DFT results

Fe3Co9Si4 (space group I4/mmm)
functional: r2SCAN
largest atomic moment: 3.02 μB
magnetisation: 1.41 T
size of the spin polarisation at Fermi level: 98 %
lead of parallel spins over the best other order: 140 meV per magnetic atom